I_S in free-standing monolayer 2H-MoS₂
functional: HSE06
remark: not checked against measurements
formation energy when neutral (from solid I and α-S): 2.33 eV